Computed values

Q: What does HSE06 give for a neutral V vacancy (next to 4 Ti and 4 V) in TiV3 (Fm-3m) (32-atom cell)?
A: The density of states within about 0.4 eV of the Fermi level is 1.083 states/eV per atom.